Simulation summary

With r2SCAN, we obtain for LaGdHf$_{2}$O$_{7}$ (Imma, no. 74) a nearest neighbours (Hf–O) of 2.08 Å, a nearest neighbours (Gd–O) of 2.26 Å and a nearest neighbours (La–O) of 2.36 Å. Calculations on C12H12AgN5O5S (P-1, #2) with r2SCAN+rVV10 yield a nearest neighbours (O–H) of 0.96 Å, a nearest neighbours (C–H) of 1.08 Å, a nearest neighbours (O–N) of 1.24 Å, a nearest neighbours (C–N) of 1.31 Å, a nearest neighbours (C–S) of 1.72 Å and a nearest neighbours (Ag–N) of 2.23 Å. Calculations on Hf$_{6}$CoRh$_{5}$ (Cmmm, no. 65) with r2SCAN yield a nearest neighbours (Hf–Co) of 2.79 Å and a nearest neighbours (Hf–Rh) of 2.79 Å. With r2SCAN, we obtain for Ce4Mg7Ge6 (C2/m) a nearest neighbours (Mg–Ge) of 2.61 Å and a nearest neighbours (Ce–Ge) of 3.12 Å.